Formula, Case, Theory, Remark, Mean Ga 2p core-level binding-energy shift over 8 Ga sites (relative to the Ga mean in the defect-free film) [eV], Lower end of the range of Ga 2p binding-energy shifts ΔEb at 8 Ga sites (zero at the Ga mean of the film without defects) [eV], Ga 2p BE shift vs. the defect-free film's Ga mean (highest of 8 sites occupied by Ga) [eV], 1σ of the Ga 2p CLS (N = 8 sites with Ga as that atom) [eV]
low-density amorphous InGaZnO4 (5.24 g/cm³), nearest metal to an H on metal at an O vacancy holding two H (charge 0), LAK ΔSCF on r²SCAN geometries, not checked against measurements; a learned potential made the glass; some sites include a lasting rearrangement of the glass, 0.14, -0.08, 0.35, 0.16